Calculated properties

LAK with a full core hole on r²SCAN geometries predicts that an O atom (neighbours Ga at 1.90 Å (which has 4 O), Ga at 1.90 Å (4 O), Ga at 1.98 Å (4 O)) in melt-quenched amorphous InGaZnO$_4$ (quench rate 3 K/ps) (undefected host, quenched structure no. 3, broadening width 1 eV, energies corrected to reproduce the experimental peak in ZnO) (remark: such values missed their lab check; a learned potential made the glass) has a X-ray absorption onset E$_{onset}$ at the O K edge (0.25 Mb criterion) of 532.72 eV, a center of gravity of the O K-edge absorption from 528 to 548 eV of 538.50 eV, an O K-edge XANES peak energy (peak 1 of 2) of 535.0 eV and an O K-edge absorption peak energy (2nd of 2 peaks) of 536.6 eV.